The (11-20) surface of CsLiTlBi (R3m) (4.9 Å film) was studied in HSE12, where its computed smallest direct gap equals 1.585 eV.

Within r2SCAN+D3(BJ), a neutral Cd vacancy defect (site 2 of 2) in cadmium mercury selenide Cd2HgSe3 (R3, no. 146) (24 atoms per supercell, pure elements as reference) is found to have a formation energy of 3.59 eV.

Within HSE, the (100) face of Sr-Rh-Ga compound SrRhGa3 (I4mm, no. 107) (film 13.0 angstroms in thickness) is found to have a work function of 3.51 eV.

Within HSE, a neutral Se vacancy defect (site 1 of 2) in a sheet of ReSeTe (calculated in a cell of 36 atoms) is found to have a computed widest gap near the Fermi level of 0.893 eV and a computed gap between filled and empty levels of 0.893 eV.

Within vdW-DF2, Fe-site Mn in Ruddlesden-Popper Sr3Fe2O6 (1 of 8 replaced) (remark: not the ground state; doubtful: it includes the strain energy of another functional's geometry) is found to have a substitution energy of -1.07 eV.

O-site Cl in strontium lanthanum aluminum oxide SrLa2AlO (P2/m, no. 10) (1 of 6 replaced) was studied in SevenNet-l3i5 (machine-learned potential), where its substitution energy equals 3.43 eV.

Within DFT-LDA, a (10-10)-oriented film of Zr-Co-Ga compound Zr2CoGa3 (approximately 9 Å thick, indexed in the ordered unit cell, with Al on the outermost Ga sites) is found to have a work function of 3.98 eV.

Within GGA-PBEsol, the thorium palladium germanide ThPd2Ge2 (I4/mmm, no. 139) is found to have a computed band gap of 0.00 eV.

Neutral Ar in an interstitial position in Ca-Au-Ag compound Ca6AuAg (I4/mmm, no. 139) (calculated in a cell of 32 atoms) was studied in r2SCAN+SOC, where its density of states within about 0.4 eV of the Fermi level equals 0.804 states/eV per atom.

Within r²SCAN, FeNi2S4 (I41/amd) is found to have a lattice constant a of 6.598 Å and a lattice constant c of 9.331 Å.

Within GGA-PBEsol, La4Co2SiGe3 (Cm, no. 8) is found to have a density of states within about 0.4 eV of the Fermi level of 0.836 states/eV per atom and an energy of mixing from La2CoGe2 and La2CoSi2 in the C2/m structure of -8.340 meV/atom.

Within r²SCAN, Ta5Co (P2/m) is found to have a density of states within about 0.4 eV of the Fermi level of 0.732 states/eV per atom, a spin polarisation near the Fermi level of -1.93 % and a largest spin moment on one atom of 1.435 μB.